DFT results

Crystal; Space group; Functional; Remark; Relative energy vs. I4/mmm ordering [meV per atom]
Zr2NbN3; #65; TPSS; doubtful: it includes the strain energy of another functional's geometry; 5.529
ZnCd2F2Br4; #123; PBEsol+U; -; -42.41
MgAl2; #63; GGA-PBEsol; doubtful: it includes the strain energy of another functional's geometry; -1.657
Sc3AlN4; Cmmm; RPBE; doubtful: it includes the strain energy of another functional's geometry; -16.71